Computed values

Q: What does LDA give for As2Nb3V3 in R32, rhombohedral (+1.6% uniaxial strain along [11-20])?
A: The volume is 14.4 Å³/atom.

Q: What does LDA give for Fe3PtNi3 in R3m (-2.4% biaxial strain in the (0001) plane)?
A: The density of states within about 0.2 eV of the Fermi level is 0.921 states/eV per atom, the spin polarisation near the Fermi level is -57.50 % and the largest spin moment on one atom is 2.666 μB.